{"compound": "tetragonal SrMoO4", "method": "r²SCAN", "shear modulus G [GPa]": 36, "elastic modulus (E) [GPa]": 92, "experimental value": "shear modulus = 33 GPa, Young's modulus = 87 GPa"}
{"compound": "Ag2TaXeF11", "space_group": "C2/c", "method": "r2SCAN+rVV10", "compression modulus [GPa]": 23}
{"compound": "orthorhombic MnGeO4", "space_group": "Pmmm", "method": "r²SCAN", "ΔH_f [eV/atom]": -1.91}
{"compound": "Sn3VO5", "space_group": "Pmmn", "method": "r2SCAN+U+rVV10", "cell volume per atom [Å^3/atom]": 14.8}